Sc$_2$CuSe (No. 63) by HSE06 hybrid DFT => DOS within ~0.2 eV of E$_F$ 0.417 states/eV per atom
Ba$_2$AgCu (010) (No. 11), thickness t = 6.9 Å by r2SCAN meta-GGA => work function 2.43 eV